Calculated properties

## aluminium antimonide (P42/mnm, No. 136)
hybrid DFT (HSE06) results
ρ: 3.998 g/cm³
avg. NN distance rNN: 2.659 Å
a-axis length: 7.516 Å
cell parameter along the c axis: 4.375 Å
mean Al-site bond distance (CN = 4): 2.675 Å
measured: AlSb (zincblende, F-43m): density = 4.22 g/cm³

## Cu2SbTe (Amm2, No. 38)
DFT (r2SCAN) results
formation energy from the elements: 0.05 eV/atom

## LaPtSn (P-6m2, No. 187), (11-20) plane strained biaxially by -1.2%
DFT (r2SCAN) results
softest optical mode frequency at q = 0 (negative if unstable): 77.95 cm-1

## AuInSTe (Cc, No. 9)
r2SCAN+SOC results
mean atomic volume: 29.6 A^3/atom

## AgCuAl6 (P4/mmm, No. 123)
DFT (PBEsol) results
softest optical mode frequency at q = 0 (negative if unstable): 79.73 cm-1

## MgCdSi2Sb2As2 (C2)
PET-OMAD-S (machine-learned potential) results
compression modulus: 53 GPa

## Ag3PdAuSn (P1, No. 1)
DFT (r2SCAN) results
theoretical band gap: 0.00 eV

## TiV2Sb (Ama2, No. 40)
hybrid DFT (HSE06) results
theoretical band gap: 0.00 eV

## Y4FeRuNi2 (I4/mmm), -0.75% biaxial strain in the (110) plane
PET-OMat-S (machine-learned potential) results
softest optical mode frequency at q = 0 (negative if unstable): 80.93 cm-1

## TiW2MoSi8 (Pmmm)
DFT (r2SCAN) results
mean atomic volume: 13.5 A^3/atom

## wurtzite zinc monosulfide (P63mc, No. 186), [1-100], [0001] shear strain component = +6.75%
Stillinger-Weber (force field) results
softest optical mode frequency at q = 0 (negative if unstable): 97.81 cm-1

## Ba4MgS5 (R-3m, No. 166)
r2SCAN+D3(BJ) results
average electronic part of the relative permittivity: 4.680
orientationally averaged refractive index in the long-wavelength limit: 2.163
ne − no: 0.006

## KSrMg4 (F-43m)
DFT (r2SCAN) results
electron-phonon coupling parameter: 0.380
electron mean free path λ (300 K): 8.570 nm

## Fe3GaSi2 (P4/mmm, No. 123)
DFT (PBEsol) results
theoretical band gap: 0.00 eV

## Cs2SnCd2Te4 (C2/m, No. 12)
PET-OMat-S (machine-learned potential) results
compression modulus: 17 GPa

## AlIn5N6 (R3, No. 146)
DFT (r2SCAN) results
theoretical minimum direct band gap: 0.626 eV

## ordered Al0.25Ga0.75Sb0.75P0.25 (R3m, No. 160)
DFT (r2SCAN) results
mean atomic volume: 26.6 A^3/atom

## CaCdZn3Se5 (Imm2, No. 44)
DFT (PBEsol) results
mean atomic volume: 25.6 A^3/atom

## ordered GaTe0.5S0.5 (P63mc, No. 186), at a pressure of 3 GPa
PET-OMat-S+D3(BJ) (machine-learned potential) results
mean atomic volume: 23.7 A^3/atom

## Fe2Co (P-3m1, No. 164), (0001) plane strained biaxially by -1.5%
PET-OMat-S (machine-learned potential) results
E_strain: 6.129 meV/atom
average in-plane stress (tensile positive): -5.788 GPa

## WMoTeSe3 (Pm)
r2SCAN+rVV10 results
electron effective mass m*: 0.65 mₑ

## RbBa2TaO5 (Immm)
DD-RSH-CAM results
theoretical minimum direct band gap: 6.231 eV

## ordered ZnGeP1.5Sb0.5 (C2, No. 5)
DFT (PBEsol) results
softest optical mode frequency at q = 0 (negative if unstable): 73.75 cm-1

## ordered MgS0.6Te0.4 (I-4m2, No. 119)
MACE-MPA-0 (machine-learned potential) results
Voigt–Reuss–Hill shear modulus: 15.59 GPa
modulus of elasticity (Hill average): 42.14 GPa
C11: 73.89 GPa
C12: 28.85 GPa
C13: 41.88 GPa
C33: 54.52 GPa

## Ba2Rh2Si3Ge3 (C2)
DFT (PBEsol) results
longitudinal wave velocity of the polycrystalline aggregate: 4.895 km/s
polycrystalline transverse sound velocity: 2.693 km/s
elastic-constant Debye temperature TD: 330.8 K

## CdHfN2 (R-3m, No. 166)
GAM results
mean atomic volume: 13.2 A^3/atom

## Al2O3 (R3m)
hybrid DFT (HSE06) results
theoretical band gap: 6.06 eV
measured: Al2O3 (α, R-3c): band gap = 8.8 eV (300 K)

## MgGeS2 (R-3m, No. 166)
DFT (PBEsol) results
elastic-constant Debye temperature TD: 443.7 K

## BaMgPt2In (I-4m2)
DFT (r2SCAN) results
room-temperature resistivity: 17.0 micro-ohm cm

## B3N2P (I-4m2, No. 119)
PET-MAD-S 1.6 (machine-learned potential) results
mean atomic volume: 7.6 A^3/atom

## Cu8SF6 (R-3, No. 148)
r2SCAN+D4 results
theoretical band gap: 0.18 eV

## RuPdSi2 (Fm-3m, No. 225)
MACE-MPA-0 (machine-learned potential) results
mean atomic volume: 13.3 A^3/atom